reaction of [Ni(H2O)6]²⁺ with HS⁻ in water to give [Ni(HS)(H2O)5]⁺ and H2O, ligand, in any protonation state: sulfide / ωB97M-V/SMD//B3LYP-D4 with 12 explicit outer waters (remark: this method missed its lab check; the method's mean absolute error on like measurements is 1.8 log units) / log10 of the binding constant at 25 °C 4.6 / standard Gibbs energy of reaction at 25 °C -26.1 kJ/mol
gas-phase dissociation IrMeF3 → IrF3 + CH3 / B2GP-PLYP-D3(BJ)//ωB97X-D3(BJ) (remark: not checked against measurements; a ground state's spin is unsure) / bond dissociation energy at 0 K 2.13 eV
perovskite SrTiO3 with 1 Zr for Ti in 4 formula units, (001) film at -3% biaxial strain, space group P4, pseudocubic axes a ≤ b, single domain at 0 K and fixed strain / r2SCAN+rVV10 with PBEsol's Born charges and ε∞ (remark: this method missed its lab check; for one orientation of the dopants; the cell is polar, so this may be a frozen ferroelectric's response; omits the quantum motion that keeps real SrTiO3 non-polar) / mean static permittivity 57.3 / static permittivity normal to the film 40.6 / static permittivity along a 65.6 / static permittivity along b 65.6 / static permittivity along c 40.6
unmodified α-MoO3(010) surface, ligand transfer O* + PCl3 → O-PCl2* + Cl*, which hands Cl to a top Mo atom (originally bonded to 6 O), 1.29 nm² cell / rev-vdW-DF2//r2SCAN+rVV10 (remark: not checked against measurements; a structure isn't fully relaxed; its electronic state is in doubt; the slab may be too thin) / reaction energy (from the separated reactants to the product) 0.42 eV
a-InGaZnO4 (low density, 5.53 g/cc), O atom (bonded to 1 Ga and 2 Zn; 3.08 Å from the defect) at an O vacancy holding two H (charge 0; as two H on metals; the missing O was bonded to 1 In, 1 Ga and 1 Zn; nearest metals Zn at 2.6 Å, In at 2.6 Å, Ga at 2.7 Å, Zn at 2.9 Å and Zn at 3.2 Å) / LAK on r2SCAN geometries (remark: such values missed their lab check; a learned potential made the glass) / quadrupole coupling C_Q of ¹⁷O 4.05 MHz
YF3(010), top Y atom (originally bonded to 8 F) carrying 3 Cl (the surface has 3 F fewer), 1.66 nm² cell / r2SCAN+rVV10 / Bader charge of the Y atom 2.37 e / total Bader charge of the ligands -2.23 e / outward displacement of the Y atom 0.01 Å / length of the Y atom's shortest bond to the surface 2.25 Å / number of the Y atom's remaining bonds to the surface 6
gas-phase dissociative electron attachment e⁻ + GeMe(OH)3 → Ge(OH)3⁻ + CH3 / B2GP-PLYP-D3(BJ)//ωB97X-D3(BJ) (remark: not checked against measurements) / thermochemical threshold energy at 0 K 0.99 eV
native-oxide model for ruthenium consisting of a disordered RuO2 layer on Ru(0001) with 3.8 OH per square nanometre, reaction OH* + BuSH → SBu* + H2O (BuSH = butanethiol), 1.57 nm² cell, gas at 10 Pa / transition-state theory on rev-vdW-DF2//r2SCAN+rVV10 (remark: this method missed its lab check on sticking probabilities; its electronic state is in doubt; one patch of a glass that a learned potential made) / Arrhenius activation energy of the reaction from the adsorbed state (250 °C) 0.82 eV / log10 of the rate constant of the reaction from the adsorbed state in s⁻¹ (250 °C) 5.0 / log10 of the reverse rate constant in s⁻¹ (250 °C) 3.2 / log10 of the reaction probability per collision (250 °C) -0.6
lithium calcium tantalum oxide Li2Ca2Ta3O10 (I4/mmm), r2SCAN structure / HSE06 + Boltzmann transport with a constant mean free path (remark: the same calculation in r2SCAN missed its lab check; so anisotropic that a polycrystal's value can lie far from the mean; numerically unsure, as it hardly conducts in one direction) / ordinary weak-field Hall coefficient at 295 K (negative if electron-like) (field along a) -12.1 ×10⁻¹⁰ m³/C / ordinary weak-field Hall coefficient at 295 K (negative if electron-like) (field along c) -12.8 ×10⁻¹⁰ m³/C / ordinary weak-field Hall coefficient at 295 K (negative if electron-like) (averaged over directions) -12.3 ×10⁻¹⁰ m³/C
an extra Rh atom in amorphous Si3N4, charge +3, Fermi level at mid-gap, mean over cells' lowest sites / DD-PBE0 on r2SCAN geometries (remark: not checked against measurements; a learned potential made the glass; charge or spin leaves the guest in some cells; an electronic state is unsure; the guest binds to a flaw of the glass in some cells) / solution energy (against a free Rh atom) 0.21 eV
fcc copper, helium interstitial defect, in the lowest form on its migration path / RPBE (remark: the same calculation in PBEsol missed its lab check) / isotropic principal value of the elastic dipole (positive if it expands the crystal) 10.2 eV
ligand exchange [Pb(H2O)6]²⁺ + NO3⁻ ⇄ [Pb(NO3)(H2O)4]⁺ + 2 H2O in aqueous medium, ligand, in any protonation state: nitrate / r2SCAN-D4/SMD//B3LYP-D4 with no outer waters (remark: the same calculation in ωB97M-V/SMD missed its lab check; the method's mean absolute error on like measurements is 8.8 log units) / log10 of the binding constant at 25 °C 1.3
an O vacancy near the interface of amorphous SiO2 on amorphous InGaZnO4 (model 2), 6.4 Å into the amorphous InGaZnO4 from interface 2, total charge 0, reaction: the O vacancy + H2 → 2 H on its cations / r2SCAN + transition-state theory with a kT/h prefactor (remark: one path at one site in one model; not checked against measurements) / log10 of the zero-point-corrected reverse rate per second (at 125 °C) -0.9 / log10 of the zero-point-corrected reverse rate per second (at 400 °C) 4.9
gas-phase reaction Al(MeCp)(CH3)2 → Al(CH3)2 + MeCp / PBE0-D3(BJ) (remark: not checked against measurements) / reaction enthalpy at 298 K 317.1 kJ/mol / reaction entropy at 298 K and 1 bar 189 J/(mol K)
centrosymmetric orthorhombic (Pbcn) Hf0.5Zr0.5O2 with Si dopants on 18.8% of the metal sites, stress-free, one quasi-random Hf13Zr13Si6O64 cell / r2SCAN+rVV10 / volume per cation site 33.07 Å³
substitutional Sb at a site 4.4 Å below the W(110) surface / RPBE on rescaled rev-vdW-DF2 geometries (remark: the same calculation in rev-vdW-DF2 missed its lab check on pure metals) / substitution energy (Sb taken from gaseous SbH3 minus 3/2 H2, W returned to solid W) 1.20 eV
reaction Si2* → 2 Si* on Si-terminated CoSi2(111) / rev-vdW-DF2 (remark: not checked against measurements) / reaction energy (each species adsorbed separately) -0.39 eV
amorphous indium zinc oxide with an atomic In:Zn ratio of 1:5, O atom (bonded to 2 In and 2 Zn; 2.99 Å from the defect) at an O vacancy holding one H (charge -1; as H on metal; the missing O was bonded to 3 In; nearest metals In at 2.1 Å, In at 2.1 Å, In at 2.3 Å, In at 3.5 Å and Zn at 3.5 Å) / LAK on r2SCAN geometries (remark: such values missed their lab check; a learned potential made the glass; it may ionize in a larger cell; metals trap two of the electrons, and in HSE06 such forms are almost never as stable as charge +1) / quadrupole coupling C_Q of ¹⁷O 0.82 MHz
oxygen vacancy in amorphous In–Ga–Zn–O (In:Ga:Zn = 3:1:2), 168-atom sample no. 2 / DFT-r2SCAN (remark: a learned potential made the glass; not checked against measurements; the RPA puts such levels lower in energy) / transition level below conduction band (+2/0, between each charge's most stable site) -0.59 eV
gas-phase dissociative ionization e⁻ + SiH2(NsBu2) → SiH2 + NsBu2⁺ (rearranged) + 2 e⁻ / r2SCAN-D4//ωB97X-D3(BJ) (remark: not checked against measurements) / thermochemical threshold energy at 0 K 7.62 eV
OH-terminated amorphous Al2O3 (7.2 OH nm⁻²), butanoic acid adsorbed, 1.11 nm² cell / transition-state theory on rev-vdW-DF2//r2SCAN+rVV10 (remark: not checked against measurements; one patch of a glass that a learned potential made; the slab has a lower form) / Arrhenius activation energy of molecular desorption (250 °C) 1.34 eV / log10 of the rate constant of molecular desorption in s⁻¹ (150 °C) 2.8 / log10 of the rate constant of molecular desorption in s⁻¹ (250 °C) 5.9 / log10 of the rate constant of molecular desorption in s⁻¹ (350 °C) 7.9 / log10 of the rate constant of molecular desorption in s⁻¹ (450 °C) 9.4
m-HfO2(-111) chlorinated to 9.2 Cl per nm², reaction HfH2* + Cl* + H2(g) → HfH3* + HCl(g) at a top Hf atom (originally bonded to 4 O and 3 Cl), 1.31 nm² cell / rev-vdW-DF2//r2SCAN+rVV10 (remark: not checked against measurements; includes the strain of a crowded layer; may include a rearrangement of the surface) / reaction energy of the ligand's uptake 0.35 eV
θ-CuAl2(001) slab with Al termination and a NO adsorbate layer, 1.46 nm² cell / rev-vdW-DF2 (remark: the surface itself rearranges; lies above a mixture of thinner and denser layers in rev-vdW-DF2) / work function (4.1 per nm²) 4.88 eV / mean Bader charge per adsorbate (4.1 per nm²) -2.49 e
pair of bare Mo(110) and, as its reference, amorphous SiO2 with 4.1 OH/nm², initial uptake of tricarbonyl(trimethylenemethane)ruthenium after the inhibitor acetic acid (100 Pa; a full layer wherever it stays), precursor at 10 Pa / transition-state theory on optB88-vdW//r2SCAN+rVV10 (no better than guessing on published processes) (remark: r2SCAN+rVV10 missed its lab check on sticking probabilities; first steps on ideal surfaces, not a film's selectivity; one patch of a glass that a learned potential made; the limits are for a further step that takes 1 s or no time; the reference surface relaxed to a lower form; the slab has a lower form; this approach missed its lab check on selectivity; uptake on SiO2 may be too high) / lower limit of log10 of the uptake rate on Mo(110) over that on SiO2 (150 °C) 9.5 / upper limit of log10 of the uptake rate on Mo(110) over that on SiO2 (150 °C) 11.0
bare AlN(10-10), band of the skeletal bend at Al bonded to four N (mixed with the rock of CH3 bonded to Al and Si; symmetric Si-C stretch of CH3 bonded to Si; the higher in wavenumber of 2 such; one mode per cell) at the reacting site after the step SiMe3(NMe2) → SiMe3* + NMe2*, 0.9 nm² cell / DFT-PBEsol (remark: not checked against measurements; the product may have lower forms; less sure, as it couples to atoms that were held) / infrared intensity (per cell, field normal to the surface) 0.0 km/mol
a shorted capacitor of tetragonal (P4mm) PbTiO3 (001) between SrO-ended SrRuO3(001) electrodes, 21 cation planes thick, ending in TiO2, cubic perovskite SrRuO3 strained to fit the film, abrupt single-domain model / LDA on r2SCAN+rVV10 geometries (remark: the same calculation in HSE06 missed its lab check; sensitive to spin; carriers spilled into the film in r2SCAN+rVV10, so barriers and fields reflect a pinned band edge, not the interface) / electron barrier (interface that the polarization points away from) 1.18 eV / electron barrier (interface that the polarization points toward) -0.24 eV / hole barrier (interface that the polarization points away from) 0.35 eV / hole barrier (interface that the polarization points toward) 1.78 eV
amorphous In-Ga oxide (In:Ga = 1:1), O atom (bonded to 1 In and 2 Ga at 1.86 to 2.11 Å), defect-free, quenched sample 4 / LAK on r2SCAN geometries (remark: such values missed their lab check; a learned potential made the glass) / quadrupole coupling C_Q of ¹⁷O 5.01 MHz
gas-phase reaction Si(CH3)3(OCH3) + Si(NH2)(OSiH3)3 → Si(CH3)3(NHSi(OSiH3)3) + CH3OH, second reactant: a molecular model of an amino group on oxide; surface modeled: silicon oxynitride / ωB97X-D3(BJ) / Si-O distance (reacting bond in the first reactant) 1.66 Å / Si-O Mayer bond order (reacting bond in the first reactant) 1.12 / Hirshfeld charge on the Si in the first reactant 0.43 e / H-N distance (reacting bond in the second reactant) 1.01 Å / H-N Mayer bond order (reacting bond in the second reactant) 0.93
S in fcc Ir (at the Σ3 (112)[1-10] STGB), substituting for Ir, 5.52 solute atoms per nm² / PBEsol + Landauer transport (remark: the same calculation in r2SCAN missed its lab check on pure metals' clean boundaries; may not be converged) / specific resistance added to the clean boundary's 0.221 fΩ m² / specific resistance 0.784 fΩ m² / mean electron reflection probability 61.2 % / Landauer conductance per area 0.7811 ×10¹⁵ S/m²
electron-impact ion-pair formation from gas-phase PtCl4 giving PtCl3⁺ and Cl⁻ / PBE0-D3(BJ)//ωB97X-D3(BJ) (remark: not checked against measurements) / thermochemical threshold energy at 0 K 8.28 eV
amorphous Si3N4, one Ar atom, at one cell's bottleneck, in a ring of 6 Si and 6 N atoms, centred 1.3 Å from the nearest atom of the undisturbed glass, closest contact Ar to Si 2.24 Å / r2SCAN+rVV10 (remark: not checked against measurements; a learned potential made the glass; bonds of the glass change; a lower path may be missing) / barrier to permeation (highest point of the easiest path through the glass, relative to the free gas) 8.30 eV / barrier to diffusion (highest point of the easiest path through the glass, relative to the lowest site) 5.93 eV / zero-point correction to the barrier to permeation 0.05 eV
the gas-phase dissociation ScBr2(NH2)⁺ → ScBr(NH2) + Br⁺ / ωB97M-V//ωB97X-D3(BJ) (remark: not checked against measurements) / dissociation energy at 0 K 6.87 eV